{"formula": "cubic Y2O3", "sg": "No. 206", "case": "(Ca_{Y}–F_{O}) defect complex, charge +1, spin 1/2, on the Y site with 6 O at a mean 2.28 Å, about C1 symmetry, nucleus: Y with 6 O at 2.16 to 2.55 Å, 2.55 Å from the atom with the most spin", "xc": "r²SCAN on HSE06 geometries", "remark": "the isotropic part lacks core polarization", "isotropic HFCC of ⁸⁹Y [MHz]": 8.27, "⁸⁹Y dipolar hyperfine coupling constant T (A∥ = A_iso + 2T) [MHz]": -1.82}